monoclinic Tl2MoF5 (space group C2/c) was studied in HSE06 hybrid DFT, where its calculated direct band gap equals 3.02 eV. Within r2SCAN meta-GGA, orthorhombic Ir4CuB3 (space group Pmmm) is found to have a plasma frequency of 5.30 eV, an rms electron group velocity at E_F of 6.18 ×10⁵ m/s, a bulk resistivity × electron mean free path of 11.6 ×10⁻¹⁶ Ω m², a minimum plasma energy ħω_p of 2.67 eV, a maximum plasma frequency of 6.58 eV and a ρ × λ (best axis) of 7.60 ×10⁻¹⁶ Ω m². Within r2SCAN+rVV10, NaTl3Th2Te6 (space group C2/m) is found to have a Tl 6s PDOS per atom integrated over occupied states of 1.9, an occupied Tl 6s band centre relative to the VBM of -4.84 eV, a Tl 6p PDOS per atom integrated over occupied states of 1.0, a Th 6d PDOS per atom integrated over occupied states of 2.4, a Th 5f PDOS per atom integrated over occupied states of 0.6 and an occupied Th 5f band centre relative to the VBM of -1.39 eV. Within r2SCAN + spin-orbit coupling, wurtzite gallium(III) antimonide is found to have a valence-band spin splitting of 0.00 meV, a conduction band spin-splitting energy of 7 meV and a spin-splitting coefficient α for conduction electrons of 0.59 eV Å.